Calculations on selenium(II) chloride (SeCl2) (space group P2_12_12_1, No. 19) with hybrid DFT (HSE06) yield a theoretical least direct gap of 2.76 eV. Calculations on a (0 0 1) slab of ordered PbHf0.25Ti0.75O3 (space group I4mm, No. 107) with DFT (r2SCAN) yield a surface energy of 0.7 J/m2. With r2SCAN+rVV10, we obtain for In3GaSeS3 (space group Pm) a volume of 24 Å³/atom. With DFT (r2SCAN), we obtain for Au3 Sb4 Sc3 (space group I-43d, No. 220) a formation energy of -0.7 eV/atom. Calculations on a (1 0 3) slab of Be2 Ge1 S4 (space group I-4, No. 82) with r2SCAN+rVV10 (remark: may be polar) yield a surface energy of 0.9 J/m2. Calculations on Cs3KRe2N6 (space group Aem2) with Boltzmann equation in r2SCAN yield a share of the lattice thermal conductivity that is tunnelling between modes at 300 K by the Boltzmann equation in r2SCAN of 17.49 %, a ratio of the best direction's lattice thermal conductivity to the worst's at 300 K by the Boltzmann equation in r2SCAN of 3.34, a lattice thermal conductivity in its worst direction at 300 K by the Boltzmann equation in r2SCAN of 0.52 W/(m K), a mean width of the phonons, as a share of their frequency, at 300 K by the Boltzmann equation in r2SCAN of 4.06 % and a mean lattice thermal conductivity in r2SCAN at 300 K of 0.93 W/(m K). Calculations on Bi2 Rb4 Sn1 Te2 Zn1 (space group Pccm, No. 49) (temperature: 300) with Boltzmann equation in PET-MAD, on a structure that the potential relaxed and DFT didn't yield a mean lattice thermal conductivity at 300 K by the Boltzmann equation in a learned potential of 0.50 W/(m K), a lattice thermal conductivity in its best direction at 300 K by the Boltzmann equation in a learned potential of 0.75 W/(m K), a lattice thermal conductivity in its worst direction at 300 K by the Boltzmann equation in a learned potential of 0.28 W/(m K), a ratio of the best direction's lattice thermal conductivity to the worst's at 300 K by the Boltzmann equation in a learned potential of 2.71, a mean lattice thermal conductivity with one isotope of each element at 300 K by the Boltzmann equation in a learned potential of 0.50 W/(m K) and a mean width of the phonons, as a share of their frequency, at 300 K by the Boltzmann equation in a learned potential of 4.07 %. With r2SCAN+U, we obtain for CuTiF6 (space group P-1) a volume of 13 Å³/atom.